First-principles data

BaSrTi2O6 (Amm2), +1% biaxial strain in the (001) plane
functional: DFT (PBEsol)
mean clamped-ion dielectric constant: 6.198
zero-frequency electronic refractive index (directional average): 2.490
experimental value: Ba0.5Sr0.5TiO3 (alloy, Pm-3m): electronic permittivity = 5.72 (298 K, square of refractive index, film deposited at 40% OMR, refractive index squared), refractive index = 2.45 (film, at 470 nm, 298 K)

SiGe (P63/mmc)
functional: DFT (PBE)
mean atomic volume: 18 Å³/atom